First-principles data

Ti2NiZn (P4mm)
functional: r2SCAN meta-GGA
electronic density of states at the Fermi level N(E_F): 0.65 per eV per atom

Sc4IrPd2Sn (R-3m)
functional: r2SCAN meta-GGA
electronic density of states at the Fermi level N(E_F): 0.52 per eV per atom

Hf2Pt3Au (P4mm)
functional: r2SCAN meta-GGA
electronic density of states at the Fermi level N(E_F): 0.27 per eV per atom

Sr2Ni3CuGe2 (P3m1)
functional: r2SCAN meta-GGA
electronic density of states at the Fermi level N(E_F): 0.49 per eV per atom

BaCoGa3 (Pm-3m)
functional: r2SCAN meta-GGA
electronic density of states at the Fermi level N(E_F): 0.22 per eV per atom

Ca3Ni4Cu2 (C2/m)
functional: r2SCAN meta-GGA
electronic density of states at the Fermi level N(E_F): 0.50 per eV per atom

BaSr2CaRh (P4/mmm)
functional: r2SCAN meta-GGA
electronic density of states at the Fermi level N(E_F): 0.55 per eV per atom

Ti3Ge (Cmcm)
functional: r2SCAN meta-GGA
electronic density of states at the Fermi level N(E_F): 0.48 per eV per atom

LaMgPd4Sb2 (R-3m)
functional: r2SCAN meta-GGA
electronic density of states at the Fermi level N(E_F): 0.38 per eV per atom

Ba5Pt2Au (Cmcm)
functional: r2SCAN meta-GGA
electronic density of states at the Fermi level N(E_F): 0.41 per eV per atom

Y3Mg2Au4 (Amm2)
functional: r2SCAN meta-GGA
electronic density of states at the Fermi level N(E_F): 0.65 per eV per atom

SrRhN (P42/mmc)
functional: r2SCAN meta-GGA
electronic density of states at the Fermi level N(E_F): 0.36 per eV per atom